First-principles data

## O vacancy near the a-Al2O3/ZnO(11-20) interface, 5.3 Å from interface 2 in a-Al2O3, coordinated by 3 Al
HISS results
remark: one site in one model; a metastable level in HSE06; the same calculation in HSE06 missed its lab check
thermodynamic charge-state transition energy (+1/0) from the valence band top of ZnO: 3.10 eV